Calculated properties

Rh₄Ni [Immm] | MACE-MPA-0 (machine-learned potential) (remark: without LO-TO splitting) | maximum zone-center phonon frequency (no LO-TO splitting): 198 1/cm
ZrWS₂Te₂ [P3m1], at 2 GPa | r²SCAN+rVV10 | relative volume change: -4.579 %
RbLi₂SbBr₆ [R3̄], -1.6% biaxial strain in the (0001) plane | LDA | strain energy: 2.096 meV atom⁻¹ | average in-plane stress (tensile positive): -0.679 GPa
K₂LiP [R3m] | HSE06 | theoretical Eg (direct): 0.520 eV